Computed values

r2SCAN+U+rVV10 gives the (001) facet of α-VO(SO₄) [P4/n, #85] an IP of 7.52 eV. r2SCAN+rVV10 gives Ag₂CdGeS₄ (100) [Pna2₁, #33] an IP of 5.95 eV. DFT-r2SCAN gives Cd₁₅PdTe₁₅ (010) [Pc, #7] an IP of 5.12 eV. DFT-r2SCAN gives the (001) surface of Zn3H2O2 [P-4m2] an IP of 6.19 eV.